PBEsol run on tetragonal RuIn₃ (space group P4₂/mnm, tetragonal), sheared by +2.4% between the [001] and [110] axes finished: calculated minimum direct band gap = 0.595 eV
HSE06 run on rhombohedral ordered Sc₀.₂₅In₀.₅Al₀.₂₅N (space group R3̄m, rhombohedral), +1.2% biaxial strain parallel to (0001) finished: calculated minimum direct band gap = 2.942 eV
HSE06 run on monoclinic ordered Hg₀.₅Zn₀.₅Se₀.₅S₀.₅ (space group Cc, monoclinic), ε_[010] = -1.2%, uniaxial finished: calculated minimum direct band gap = 1.265 eV, ΔE vs. the undeformed cell = 0.720 meV/atom, applied uniaxial stress (σ > 0 for tension) = -0.799 GPa
HSE06 run on ZnO (zinc oxide), sheared by +2.25% between the [0001] and [11̄00] axes finished: calculated minimum direct band gap = 2.485 eV; vs measured: unstrained ZnO (P63mc): band gap = 3.4 eV (298 K)